Compound  Space group  Theory  Nearest-neighbour Co–Sb distance [Å]  Nearest-neighbour Pt–Sb distance [Å]
CoPt3Sb8  R-3  r2SCAN  2.57  2.67